First-principles data

* GaN, Cd_Ga-P_N associate, charge 0, spin 1/2, about Cs symmetry, nucleus: P with 3 Ga at 2.22 to 2.23 Å and 1 Cd at 2.42 Å, part of the defect and with the most spin: DD-PBE0 on HSE06 geometries integrated spin magnetization in the atom's Voronoi volume 0.477 electrons